Simulation summary

[r²SCAN ΔSCF on r²SCAN+rVV10 geometries] pristine surface of amorphous InGaZnO4, surface Zn atom (bonded to 3 O, and to O of the adsorbate; 1.6 Å below the adsorbate-free surface's top heavy atom) beside intact adsorbed iPrOH, surface concentration Γ = 0.86 nm⁻² (remark: its lab check passed, but had no case like this; one small patch, and a learned potential made the glass; its calibration, in a metal, may not carry over): core-level Zn 2p3/2 binding energy (from the vacuum level of the adsorbate-free surface, calibrated to one measured line) = 1027.46 eV